Within DFT (PBE), InSbSeTe2 (Imm2) is found to have an electronic DOS in a window of about ±0.2 eV centered on the Fermi energy of 0.470 states/eV per atom.
Within DFT (PBEsol), an isolated sheet of Tl2Ga2SSe3 is found to have an E_form of -0.33 eV/atom.
Within MACE-MPA-0 (machine-learned potential), Cs2ZnSeSO6 (R-3m) ((0001) in-plane biaxial strain of +1%) is found to have a volume per atom of 18.5 Å3/atom.
Within rev-vdW-DF2, In3PAs2 (C2221) is found to have a volume per atom of 28.6 Å3/atom.
Within SevenNet-l3i5 (machine-learned potential), Zr3Mo2WN6 (P3m1) is found to have an E_form of -0.81 eV/atom.
wurtzite indium monophosphide ((0001) in-plane biaxial strain of +1%) was studied in GFN1-xTB (tight binding), where its min. optical phonon freq. at Γ (imag. as negative) equals 47.01 cm⁻¹.
CoNi3Si8 (C2/m) ((010) in-plane biaxial strain of -0.75%) was studied in DFT (PBE), where its electronic DOS in a window of about ±0.4 eV centered on the Fermi energy equals 0.211 states/eV per atom, its E_strain equals 1.381 meV/atom and its ⟨σ∥⟩ (tension positive) equals -2.197 GPa.
Cs2Ge2Cl3Br3 (P4mm) was studied in DFT (PBEsol), where its volume per atom equals 31.5 Å3/atom.
Within PBE+U, Co4TlGaO7 (P63/mmc) is found to have a volume per atom of 12.6 Å3/atom.
D03 Fe3Ga was studied in DFT (r2SCAN) (remark: without LO-TO splitting), where its highest phonon wavenumber at q = 0 (without LO–TO splitting) equals 288 cm⁻¹.
Within DFT (PBEsol), PtPdGe2 (Pmc21) is found to have an electronic DOS in a window of about ±0.2 eV centered on the Fermi energy of 0.256 states/eV per atom.
Within MS2, Sr2LaFeO6 (R-3) (remark: doubtful: it includes the strain energy of another functional's geometry) is found to have an E_form of -2.56 eV/atom.
Within AM05, Hf5TiN6 (P4/mmm) (+2% uniaxial strain parallel to [100]) is found to have an electronic DOS in a window of about ±0.4 eV centered on the Fermi energy of 0.332 states/eV per atom, an E_strain of 5.090 meV/atom and a uniaxial stress (+ tensile, − compressive) of 7.237 GPa.
Within hybrid DFT (HSE06), Sc3GaN4 (P4/mmm) (constrained to the Sc3InN4 lattice) is found to have a calculated bandgap of 1.37 eV.
MgZn4O5 (R3m) (+2% (10-10) biaxial strain, out-of-plane dimension fixed) was studied in MACE-MPA-0 (machine-learned potential), where its E_strain equals 8.508 meV/atom and its ⟨σ∥⟩ (tension positive) equals 5.225 GPa.
Mg2SSe (P3m1) was studied in DFT-LDA, where its volume per atom equals 23.6 Å3/atom.
Within SevenNet-0 (machine-learned potential), Cu3Mn3PSb2 (P3m1) (remark: without LO-TO splitting) is found to have a highest phonon wavenumber at q = 0 (without LO–TO splitting) of 256 cm⁻¹.
Li8HfO6 (R-3) (under 2.5 GPa) was studied in DFT-LDA (remark: doubtful), where its average electron effective mass equals 1.49 m₀.
TiNb4VN6 (Pmm2) (at 12 GPa) was studied in LAK, where its electronic DOS in a window of about ±0.4 eV centered on the Fermi energy equals 0.479 states/eV per atom.
Within PET-OMAD-S (machine-learned potential), SiGe (P3m1) (+1.5% (0001) biaxial strain, out-of-plane dimension fixed) is found to have a min. optical phonon freq. at Γ (imag. as negative) of 70.49 cm⁻¹.
Nb7Fe6 μ phase was studied in DFT (r2SCAN), where its net magnetic moment μ equals 0.74 μB/atom.
Within DFT (PBE), Na2AuP (Cmcm) (-0.5% uniaxial strain parallel to [001]) is found to have a largest P–ligand distance in the first coordination shell of 2.409 Å and a mean lateral strain ε_lat of 0.121 %.
Within DFT (PBEsol), an isolated sheet of Ga3P3H2 is found to have a cell length a of 3.841 Å and a height difference Δz between the highest and lowest atoms of 10.09 Å.
When unstrained ZnO (wurtzite, P63mc) is measured, the band gap is 3.35 eV (300 K, direct). Within r²SCANh, ZnO (R-3m) (on the lattice of NiO) is found to have a calculated bandgap of 3.07 eV.